DFT results

delafossite LaCuO<sub>2</sub> [R-3m, #166] by PET-OMAD-S (machine-learned potential) => lowest optical phonon frequency at Γ (imaginary shown as negative) 101.1 cm⁻¹
Ca<sub>4</sub>Cu<sub>3</sub>AuGa<sub>2</sub> [Cm, #8] by r²SCAN (remark: without LO-TO splitting) => ω<sub>max</sub>(Γ) 212 cm⁻¹